compound & space group & system & functional & remark & result \\
\hline
AlN & P6$_3$mc & ordered alloy with Cd substituting for 1 of 8 Al atoms, hexagonal wurtzite, P3m1-symmetric Al$_7$CdN$_8$ cell with no net charge, shear deformation in the (10-10)[-12-10] system, otherwise stress-free & RPBE & not checked against measurements; earlier instabilities weren't tested & theoretical shear strength at the first true-stress peak 14.4 GPa; critical engineering shear strain at the stress peak 24.5 %; solute-induced relative change in the ideal shear strength (ISS) of the host -19.9 % \\
cubic Si & Fd-3m & (111)[11-2] shear at a constant hydrostatic pressure of 4 GPa, other stress components relaxed, stress and strain relative to the hydrostatic state & r2SCAN & not checked against measurements & theoretical shear strength at the first true-stress peak 8.54 GPa; critical engineering shear strain at the stress peak 31.5 % \\